First-principles data

GaBP2 [P3m1] was studied in PET-OMAD-S (machine-learned potential), where its elastic constant C44 equals 60.18 GPa, its Poisson's ratio (Hill average) equals 0.240, its Vickers hardness (empirical estimate) equals 10.09 GPa, its longitudinal speed of sound in a polycrystal equals 7.160 km/s, its transverse speed of sound in a polycrystal equals 4.186 km/s and its elastic Debye temperature equals 554.1 K.